Calculated properties

Within DFT-PBEsol, Ir2PdGa3 in P4/mmm is found to have an elastic stiffness c33 of 247.0 GPa, an elastic stiffness c44 of 53.33 GPa, an intraband plasma frequency ω<sub>p</sub> (isotropic average) of 5.807 eV, a ħω_p,ab of 5.445 eV, a c-axis unscreened plasma energy of 6.469 eV and a direction-averaged ρλ of 13.06 10⁻¹⁶ Ω m².
Within vdW-DF, Li<sub>2</sub>RbCsI<sub>4</sub> in Imm2 is found to have an E<sub>mix</sub> (ref. CsLiI<sub>2</sub> and RbLiI<sub>2</sub>, both Immm) of 2.424 meV atom⁻¹.